Task: estimate the optB88-vdW result for a neutral C vacancy defect (next to 3 Mo and 3 Zr) in C₅MoTa₂Zr₂ [C2/m, #12] (30-atom host supercell).
Answer: average DOS within approximately ±0.4 eV of the Fermi level 0.339 states/eV per atom

Task: estimate the r²SCAN result for a neutral S-on-As antisite in Mo2AsS2 [P-1] (30-atom cell).
Answer: mean radial shift ⟨Δr⟩ of the defect's first neighbours (negative if inward) 0.021 Å and greatest distance moved by any host atom 0.133 Å

Q: What does HSE06+D3(BJ) give for RhS₂Sb₃Se₆ [C2/m, #12]?
A: The average DOS within approximately ±0.4 eV of the Fermi level is 0.306 states/eV per atom.

Q: What does LDA give for a MgS₂(112̄0) slab [R3̄m, #166] (d_slab = 3.9 Å)?
A: The E_vac − E_CBM is 4.26 eV.

Task: estimate the PBEsol result for Pb incorporated on the Ga sublattice in GaInLi₂S₄ [I4̄, #82] (1 of 4 replaced) (remark: doubtful).
Answer: net magnetic moment of the simulation cell (spin only) 0.109 μ_B and maximum atom-resolved spin moment 0.016 μ_B

Q: What does PBEsol give for a neutral Ir vacancy defect in HfIrRhSn [I4̄m2, #119] (32-atom host supercell) (remark: doubtful: the average over energy may be far from the value at the Fermi level itself, and can even change the other way)?
A: The average DOS within approximately ±0.4 eV of the Fermi level is 0.339 states/eV per atom.

Task: estimate the r²SCAN result for an Al₄Co₅Fe(110) slab [P4/mmm, #123] (d_slab = 6.0 Å).
Answer: magnetic moment 0.77 μB/atom

Q: What does PBEsol give for a neutral Y vacancy defect (8-fold site) in CaMg₅Y₄ [P4/mmm, #123] (40-atom cell, chemical potentials of the pure elements)?
A: The formation enthalpy is 1.78 eV.

Q: What does PBEsol give for Ag incorporated on the Cu sublattice in CuTi₆Zn [P4/mmm, #123] (1 of 4 replaced)?
A: The average DOS within approximately ±0.4 eV of the Fermi level is 1.343 states/eV per atom.

Task: estimate the HSE06 result for a C₂SiTi(100) slab [P4̄m2, #115] (d_slab = 7.9 Å).
Answer: theoretical VBM–CBM gap 1.23 eV

Q: What does r²SCAN give for Hf₂N [Pnnm, #58]?
A: The average DOS within approximately ±0.2 eV of the Fermi level is 0.388 states/eV per atom.

Q: What does r²SCAN give for the (100) surface of In3GaP4 [I-42m] (5.8 Å film)?
A: The E_vac − E_VBM is 5.38 eV.

Task: estimate the r²SCAN result for a ThCr2Si2-type As₂Rh₂Sr(101) slab (d_slab = 11.4 Å).
Answer: mean NN distance 2.558 Å, extent of the slab's atomic coordinates along the surface normal 10.54 Å and min. internuclear distance 2.341 Å

Q: What does r²SCAN give for Cs₂CuI₆Mn [I4/mmm, #139]?
A: The atomic volume is 39.9 Å³/atom.

Task: estimate the DD-r2SCANH result for neutral interstitial Li in BiO₃Sr [R3, #146] (30-atom host supercell) (remark: doubtful).
Answer: theoretical widest band gap in the vicinity of the Fermi level 1.850 eV

Task: estimate the HSE06 result for Nb incorporated on the Ge sublattice in A15 GeMo₃ [Pm3̄n, #223] (1 of 8 replaced).
Answer: average DOS within approximately ±0.4 eV of the Fermi level 0.436 states/eV per atom